Task: estimate the PBEsol on rescaled r2SCAN geometries result for a free-standing (010) nanofilm (thickness 1.17 nm) of nickel monosilicide (NiSi) (Pnma) (7-layer slab at 300 K, current in the [001] direction) (remark: not checked against measurements).
Answer: ballistic conductance per width 6.87 G₀/nm, ballistic conductance per cross-sectional area 0.457 ×10¹⁵ S/m², ratio to the bulk's ballistic conductance per area 0.894 and ratio to the bulk's conductivity (at the same constant relaxation time) 0.591

Q: What does RPBE on rescaled PBEsol geometries give for a free-standing (0001) nanofilm (thickness 1.39 nm) of cobalt metal (Co) (P6_3/mmc) (7-layer slab at 300 K, current in the [11-20] direction) (remark: not checked against measurements)?
A: The ballistic conductance per width (Fermi level shifted by -0.2 eV) is 19.4 G₀/nm, the ballistic conductance per width (Fermi level shifted by -0.1 eV) is 20.6 G₀/nm, the ballistic conductance per width (Fermi level shifted by +0.1 eV) is 20.1 G₀/nm and the ballistic conductance per width (Fermi level shifted by +0.2 eV) is 21.3 G₀/nm.

Task: estimate the PBEsol on rescaled r2SCAN geometries result for a free-standing 4.02 nm thick (100) film of TiN (Fm-3m) (19 atomic layers, 300 K, current along [011]) (remark: not checked against measurements).
Answer: ballistic conductance per width 62.9 G₀/nm, ballistic conductance per cross-sectional area 1.22 ×10¹⁵ S/m², ratio to the bulk's ballistic conductance per area 0.961 and ratio to the bulk's conductivity (at the same constant relaxation time) 0.914

Task: estimate the r2SCAN meta-GGA result for a free-standing (111) nanofilm (thickness 1.72 nm) of zirconium(III) nitride (ZrN) (Fm-3m) (13 atomic layers, Zr-terminated on both sides, T = 300 K, transport along [10-1]) (remark: not checked against measurements; magnetic here, unlike the bulk, perhaps spuriously; functionals differ widely on its moments).
Answer: ballistic conductance per width 13.9 G₀/nm, ballistic conductance per cross-sectional area 0.625 ×10¹⁵ S/m², ratio to the bulk's ballistic conductance per area 0.554, ratio to the bulk's conductivity (at the same constant relaxation time) 0.272 and share of the ballistic conductance in the majority spin channel 44 %

Q: What does RPBE on rescaled r2SCAN geometries give for a free-standing (110) nanofilm (thickness 3.06 nm) of gold (Au) (Fm-3m) (21-layer slab at 300 K, current in the [1-10] direction) (remark: not checked against measurements)?
A: The ballistic conductance per width (Fermi level shifted by -0.2 eV) is 33.6 G₀/nm, the ballistic conductance per width (Fermi level shifted by -0.1 eV) is 34.5 G₀/nm, the ballistic conductance per width (Fermi level shifted by +0.1 eV) is 35.2 G₀/nm and the ballistic conductance per width (Fermi level shifted by +0.2 eV) is 35.8 G₀/nm.

Q: What does PBEsol on rescaled r2SCAN geometries give for a free-standing (111) nanofilm (thickness 2.37 nm) of metallic silver (Ag) (Fm-3m) (10-layer slab at 300 K, current in the [1-21] direction) (remark: not checked against measurements)?
A: The ballistic conductance per width is 25.9 G₀/nm, the ballistic conductance per cross-sectional area is 0.857 ×10¹⁵ S/m², the ratio to the bulk's ballistic conductance per area is 0.968 and the ratio to the bulk's conductivity (at the same constant relaxation time) is 0.945.

Q: What does PBEsol on rescaled r2SCAN geometries give for a free-standing (100) nanofilm (thickness 0.76 nm) of elemental rhodium (Rh) (Fm-3m) (4-atomic-layer slab, ordered F adsorption on the top side at a coverage of 6.9 × 10¹⁴ atoms/cm², conduction along [001] at 300 K) (remark: not checked against measurements; functionals differ widely on its moments)?
A: The ballistic conductance per width (Fermi level shifted by -0.2 eV) is 17.4 G₀/nm, the ballistic conductance per width (Fermi level shifted by -0.1 eV) is 16.6 G₀/nm, the ballistic conductance per width (Fermi level shifted by +0.1 eV) is 14.0 G₀/nm and the ballistic conductance per width (Fermi level shifted by +0.2 eV) is 13.5 G₀/nm.

Q: What does PBEsol on rescaled r2SCAN geometries give for a free-standing 0.99 nm thick (110) film of CuAl2 (I4/mcm) (9 atomic layers, both faces Al-terminated and cut 1.35 Å above the next Al layer, with 4.9 O atoms/nm² adsorbed in an ordered layer on the top face, 300 K, current along [001]) (remark: not checked against measurements)?
A: The ballistic conductance per width (Fermi level shifted by -0.2 eV) is 7.29 G₀/nm, the ballistic conductance per width (Fermi level shifted by -0.1 eV) is 7.47 G₀/nm, the ballistic conductance per width (Fermi level shifted by +0.1 eV) is 7.16 G₀/nm and the ballistic conductance per width (Fermi level shifted by +0.2 eV) is 6.17 G₀/nm.

Task: estimate the RPBE on rescaled r2SCAN geometries result for a free-standing (110) nanofilm (thickness 2.95 nm) of ruthenium monoaluminide (RuAl) (Pm-3m) (14-atomic-layer slab, ordered O adsorption on the top side at a coverage of 7.9 × 10¹⁴ atoms/cm², conduction along [001] at 300 K) (remark: not checked against measurements; functionals differ widely on its moments).
Answer: ballistic conductance per width 43.9 G₀/nm, ballistic conductance per cross-sectional area 1.14 ×10¹⁵ S/m², ratio to the bulk's ballistic conductance per area 0.917, ratio to the bulk's conductivity (at the same constant relaxation time) 0.727 and ratio to the clean film's ballistic conductance (along the same crystal direction) 0.972

Task: estimate the PBEsol on rescaled r2SCAN geometries result for a free-standing 0.63 nm thick (110) film of RhAl (Pm-3m) (3 atomic layers, with 8 F atoms/nm² adsorbed in an ordered layer on the top face, 300 K, current along [1-10]) (remark: not checked against measurements).
Answer: ballistic conductance per width 3.08 G₀/nm, ballistic conductance per cross-sectional area 0.378 ×10¹⁵ S/m², ratio to the bulk's ballistic conductance per area 0.895, ratio to the bulk's conductivity (at the same constant relaxation time) 0.650 and ratio to the clean film's ballistic conductance (along the same crystal direction) 0.563

Task: estimate the PBEsol on rescaled r2SCAN geometries result for a free-standing 2.96 nm thick (101) film of MoSi2 (I4/mmm) (30 atomic layers, both faces Si-terminated and cut 0.99 Å above the next Mo layer, 300 K, current along [1-1-1]) (remark: not checked against measurements).
Answer: ballistic conductance per width 8.79 G₀/nm, ballistic conductance per cross-sectional area 0.230 ×10¹⁵ S/m², ratio to the bulk's ballistic conductance per area 1.48 and ratio to the bulk's conductivity (at the same constant relaxation time) 0.814

Q: What does PBEsol on rescaled r2SCAN geometries give for a free-standing (111) nanofilm (thickness 0.62 nm) of copper (Cu) (Fm-3m) (3-atomic-layer slab, ordered H adsorption on the top side at a coverage of 9 × 10¹⁴ atoms/cm², conduction along [10-1] at 300 K) (remark: not checked against measurements)?
A: The ballistic conductance per width is 5.15 G₀/nm, the ballistic conductance per cross-sectional area is 0.647 ×10¹⁵ S/m², the ratio to the bulk's ballistic conductance per area is 0.547, the ratio to the bulk's conductivity (at the same constant relaxation time) is 0.408 and the ratio to the clean film's ballistic conductance (along the same crystal direction) is 0.491.

Q: What does r2SCAN meta-GGA give for a free-standing (111) nanofilm (thickness 1.24 nm) of nickel disilicide (NiSi2) (Fm-3m) (12-atomic-layer slab, both surfaces Si-terminated, unrelaxed spacing of 0.78 Å to the subsurface Ni layer, ordered H adlayer (8 atoms/nm²) on the top surface, T = 300 K, transport along [1-21]) (remark: not checked against measurements)?
A: The ballistic conductance per width is 7.21 G₀/nm, the ballistic conductance per cross-sectional area is 0.449 ×10¹⁵ S/m², the ratio to the bulk's ballistic conductance per area is 0.786, the ratio to the bulk's conductivity (at the same constant relaxation time) is 0.846 and the ratio to the clean film's ballistic conductance (along the same crystal direction) is 0.917.

Q: What does PBEsol on rescaled r2SCAN geometries give for a free-standing (0001) nanofilm (thickness 0.44 nm) of tantalum disilicide (TaSi2) (P6_222) (2-layer slab at 300 K, current in the [11-20] direction) (remark: not checked against measurements)?
A: The ballistic conductance per width (Fermi level shifted by -0.2 eV) is 3.59 G₀/nm, the ballistic conductance per width (Fermi level shifted by -0.1 eV) is 3.82 G₀/nm, the ballistic conductance per width (Fermi level shifted by +0.1 eV) is 3.66 G₀/nm and the ballistic conductance per width (Fermi level shifted by +0.2 eV) is 3.03 G₀/nm.

Q: What does PBEsol on rescaled r2SCAN geometries give for a free-standing (111) nanofilm (thickness 0.61 nm) of cobalt disilicide (CoSi2) (Fm-3m) (6-atomic-layer slab, both surfaces Si-terminated, unrelaxed spacing of 0.77 Å to the subsurface Co layer, ordered O adlayer (8.2 atoms/nm²) on the top surface, T = 300 K, transport along [1-21]) (remark: not checked against measurements)?
A: The ballistic conductance per width is 6.96 G₀/nm, the ballistic conductance per cross-sectional area is 0.879 ×10¹⁵ S/m², the ratio to the bulk's ballistic conductance per area is 1.07, the ratio to the bulk's conductivity (at the same constant relaxation time) is 0.664 and the ratio to the clean film's ballistic conductance (along the same crystal direction) is 0.853.

Q: What does RPBE on rescaled r2SCAN geometries give for a free-standing (10-10) nanofilm (thickness 1.27 nm) of tantalum(III) nitride (TaN) (P-6m2) ([0001] transport at 300 K, 10 atomic planes, top and bottom surfaces differ, upper one terminated by Ta) (remark: not checked against measurements; a slightly lower magnetic state may exist)?
A: The ballistic conductance per width (Fermi level shifted by -0.2 eV) is 8.38 G₀/nm, the ballistic conductance per width (Fermi level shifted by -0.1 eV) is 7.39 G₀/nm, the ballistic conductance per width (Fermi level shifted by +0.1 eV) is 4.84 G₀/nm and the ballistic conductance per width (Fermi level shifted by +0.2 eV) is 4.31 G₀/nm.

Task: estimate the r2SCAN meta-GGA result for a free-standing 0.64 nm thick (001) film of TiSi2 (Fddd) (with a the shortest axis and c the longest, 3 atomic layers, 300 K, current along [100]) (remark: not checked against measurements).
Answer: ballistic conductance per width (Fermi level shifted by -0.2 eV) 4.82 G₀/nm, ballistic conductance per width (Fermi level shifted by -0.1 eV) 5.11 G₀/nm, ballistic conductance per width (Fermi level shifted by +0.1 eV) 5.56 G₀/nm and ballistic conductance per width (Fermi level shifted by +0.2 eV) 5.78 G₀/nm

Task: estimate the RPBE on rescaled r2SCAN geometries result for a free-standing (0001) nanofilm (thickness 1.11 nm) of molybdenum monophosphide (MoP) (P-6m2) (thickness 7 atomic layers, two Mo-terminated surfaces, plus an ordered top-side N adlayer, areal density 5.5 at./nm², T = 300 K, I ∥ [11-20]) (remark: not checked against measurements).
Answer: ballistic conductance per width (Fermi level shifted by -0.2 eV) 7.16 G₀/nm, ballistic conductance per width (Fermi level shifted by -0.1 eV) 6.96 G₀/nm, ballistic conductance per width (Fermi level shifted by +0.1 eV) 6.03 G₀/nm and ballistic conductance per width (Fermi level shifted by +0.2 eV) 4.96 G₀/nm

Q: What does PBEsol on rescaled r2SCAN geometries give for a free-standing (110) nanofilm (thickness 2.23 nm) of molybdenum (Mo) (Im-3m) (10-layer slab at 300 K, current in the [1-1-1] direction) (remark: not checked against measurements)?
A: The ballistic conductance per width (Fermi level shifted by -0.2 eV) is 36.5 G₀/nm, the ballistic conductance per width (Fermi level shifted by -0.1 eV) is 37.0 G₀/nm, the ballistic conductance per width (Fermi level shifted by +0.1 eV) is 40.4 G₀/nm and the ballistic conductance per width (Fermi level shifted by +0.2 eV) is 43.7 G₀/nm.

Q: What does PBEsol on rescaled r2SCAN geometries give for a free-standing 1.18 nm thick (001) film of NbAs (I41md) (8 atomic layers, unlike faces with the top one Nb-terminated, with 8.3 Cl atoms/nm² adsorbed in an ordered layer on the top face, 300 K, current along the more conductive in-plane <100> axis) (remark: not checked against measurements)?
A: The ballistic conductance per width is 7.89 G₀/nm, the ballistic conductance per cross-sectional area is 0.523 ×10¹⁵ S/m², the ratio to the bulk's ballistic conductance per area is 9.62, the ratio to the bulk's conductivity (at the same constant relaxation time) is 7.49 and the ratio to the clean film's ballistic conductance (along the same crystal direction) is 1.28.

Task: estimate the r2SCAN meta-GGA result for a free-standing 1.89 nm thick (111) film of Al3Sc (Pm-3m) (8 atomic layers, 300 K, current along [10-1]) (remark: not checked against measurements).
Answer: ballistic conductance per width 9.38 G₀/nm, ballistic conductance per cross-sectional area 0.385 ×10¹⁵ S/m², ratio to the bulk's ballistic conductance per area 0.674 and ratio to the bulk's conductivity (at the same constant relaxation time) 0.378

Task: estimate the PBEsol + non-self-consistent spin-orbit coupling on rescaled r2SCAN geometries result for a free-standing (100) nanofilm (thickness 2.19 nm) of PtAl (P2_13) (thickness: 18 atomic layers, termination on both faces: Al/Pt cut 0.92 Å above the next Al/Pt layer, temperature: 300 K, current direction: more conductive in-plane <100>) (remark: not checked against measurements).
Answer: ballistic conductance per width 5.19 G₀/nm, ballistic conductance per cross-sectional area 0.183 ×10¹⁵ S/m², ratio to the bulk's ballistic conductance per area 0.928 and ratio to the bulk's conductivity (at the same constant relaxation time) 0.891

Q: What does PBEsol on rescaled r2SCAN geometries give for a free-standing (112) nanofilm (thickness 0.44 nm) of niobium monophosphide (NbP) (I4_1md) ([1-10] transport at 300 K, 4 atomic planes, top and bottom surfaces differ, upper one terminated by Nb) (remark: not checked against measurements; very sensitive to the Fermi level)?
A: The ballistic conductance per width (Fermi level shifted by -0.2 eV) is 2.54 G₀/nm, the ballistic conductance per width (Fermi level shifted by -0.1 eV) is 1.54 G₀/nm, the ballistic conductance per width (Fermi level shifted by +0.1 eV) is 1.26 G₀/nm and the ballistic conductance per width (Fermi level shifted by +0.2 eV) is 2.30 G₀/nm.

Task: estimate the r2SCAN meta-GGA result for a free-standing (001) nanofilm (thickness 0.79 nm) of dimolybdenum nitride (Mo2N) (I4_1/amd) (12 atomic layers, 300 K, current along the less conductive in-plane <100> axis) (remark: not checked against measurements).
Answer: ballistic conductance per width 3.98 G₀/nm, ballistic conductance per cross-sectional area 0.389 ×10¹⁵ S/m², ratio to the bulk's ballistic conductance per area 0.422 and ratio to the bulk's conductivity (at the same constant relaxation time) 0.321

Task: estimate the r2SCAN meta-GGA result for a free-standing (100) nanofilm (thickness 1.29 nm) of nickel monoaluminide (NiAl) (Pm-3m) (thickness 9 atomic layers, two Al-terminated surfaces, plus an ordered top-side H adlayer, areal density 6.1 at./nm², T = 300 K, I ∥ [010]) (remark: not checked against measurements).
Answer: ballistic conductance per width 13.8 G₀/nm, ballistic conductance per cross-sectional area 0.832 ×10¹⁵ S/m², ratio to the bulk's ballistic conductance per area 0.842, ratio to the bulk's conductivity (at the same constant relaxation time) 0.762 and ratio to the clean film's ballistic conductance (along the same crystal direction) 0.898

Task: estimate the PBEsol on rescaled r2SCAN geometries result for a free-standing (110) nanofilm (thickness 3 nm) of iridium (Ir) (Fm-3m) (22-layer slab at 300 K, current in the [1-10] direction) (remark: not checked against measurements).
Answer: ballistic conductance per width 59.0 G₀/nm, ballistic conductance per cross-sectional area 1.53 ×10¹⁵ S/m², ratio to the bulk's ballistic conductance per area 0.751 and ratio to the bulk's conductivity (at the same constant relaxation time) 0.606

Q: What does RPBE on rescaled r2SCAN geometries give for a free-standing 1.71 nm thick (0001) film of Ru (P63/mmc) (8 atomic layers, 300 K, current along [11-20]) (remark: not checked against measurements)?
A: The ballistic conductance per width is 33.1 G₀/nm, the ballistic conductance per cross-sectional area is 1.49 ×10¹⁵ S/m², the ratio to the bulk's ballistic conductance per area is 1.04 and the ratio to the bulk's conductivity (at the same constant relaxation time) is 0.893.

Task: estimate the r2SCAN meta-GGA result for a free-standing (111) nanofilm (thickness 0.46 nm) of aluminium (Al) (Fm-3m) (2-layer slab at 300 K, current in the [10-1] direction) (remark: not checked against measurements).
Answer: ballistic conductance per width (Fermi level shifted by -0.2 eV) 9.83 G₀/nm, ballistic conductance per width (Fermi level shifted by -0.1 eV) 10.1 G₀/nm, ballistic conductance per width (Fermi level shifted by +0.1 eV) 10.1 G₀/nm and ballistic conductance per width (Fermi level shifted by +0.2 eV) 9.45 G₀/nm

Task: estimate the r2SCAN meta-GGA result for a free-standing (11-20) nanofilm (thickness 1.78 nm) of osmium (Os) (P6_3/mmc) (13-layer slab at 300 K, current in the [1-100] direction) (remark: not checked against measurements; the relaxation wasn't fully converged; magnetic here, unlike the bulk, perhaps spuriously; functionals differ widely on its moments).
Answer: ballistic conductance per width (Fermi level shifted by -0.2 eV) 13.7 G₀/nm, ballistic conductance per width (Fermi level shifted by -0.1 eV) 13.7 G₀/nm, ballistic conductance per width (Fermi level shifted by +0.1 eV) 13.8 G₀/nm and ballistic conductance per width (Fermi level shifted by +0.2 eV) 16.3 G₀/nm

Task: estimate the PBEsol on rescaled r2SCAN geometries result for a free-standing (111) nanofilm (thickness 0.43 nm) of IrAl (Pm-3m) (5 atomic layers, Al-terminated on both sides, T = 300 K, transport along [1-21]) (remark: not checked against measurements).
Answer: ballistic conductance per width (Fermi level shifted by -0.2 eV) 5.04 G₀/nm, ballistic conductance per width (Fermi level shifted by -0.1 eV) 4.87 G₀/nm, ballistic conductance per width (Fermi level shifted by +0.1 eV) 3.12 G₀/nm and ballistic conductance per width (Fermi level shifted by +0.2 eV) 3.04 G₀/nm

Task: estimate the DFT (PBEsol) result for a free-standing (111) nanofilm (thickness 0.41 nm) of cobalt monoaluminide (CoAl) (Pm-3m) (5 atomic layers, Al-terminated on both sides, T = 300 K, transport along [10-1]) (remark: not checked against measurements).
Answer: ballistic conductance per width 5.24 G₀/nm, ballistic conductance per cross-sectional area 0.996 ×10¹⁵ S/m², ratio to the bulk's ballistic conductance per area 2.28 and ratio to the bulk's conductivity (at the same constant relaxation time) 1.28

Task: estimate the RPBE on rescaled r2SCAN geometries result for a free-standing (001) nanofilm (thickness 1.07 nm) of titanium trialuminide (Al3Ti) (I4/mmm) (D022 structure, 5 atomic layers, both faces Al-terminated, 300 K, current along [010]) (remark: not checked against measurements).
Answer: ballistic conductance per width 5.94 G₀/nm, ballistic conductance per cross-sectional area 0.425 ×10¹⁵ S/m², ratio to the bulk's ballistic conductance per area 0.791 and ratio to the bulk's conductivity (at the same constant relaxation time) 0.569